Simulation summary

Task: estimate the r2SCAN+U result for Mg6FeVO8 (Cmmm).
Answer: mean Mg Bader volume 4.5 Å^3, mean Fe Bader volume 8.8 Å^3, mean V Bader volume 9.2 Å^3 and mean O Bader volume 13.5 Å^3

Q: What does r2SCAN give for LaPdIrO6 (P-31c)?
A: The m_e* in the ab plane is 14 m₀ and the effective mass of electrons along the crystallographic c axis is 37 m₀.

Task: estimate the r2SCAN+rVV10 result for Sr2HfTe4 (Pbam).
Answer: m_e* (DOS) 1.0 m₀, N_C (300 K) 2.5e+19 cm^-3, energy difference between the first and second conduction bands 0.00 eV, hole effective mass m_h* 0.49 m₀, m_dh* 0.47 m₀ and hole effective density of states (Nv) at 300 K 8.1e+18 cm^-3

Q: What does r2SCAN give for Ca2NiAu3Al4 (P-4m2)?
A: The single-crystal elastic constant C11 is 124 GPa, the single-crystal elastic constant C12 is 56.7 GPa, the single-crystal elastic constant C13 is 82.0 GPa, the single-crystal elastic constant C33 is 130 GPa, the single-crystal elastic constant C44 is 24.7 GPa and the single-crystal elastic constant C66 is 26.3 GPa.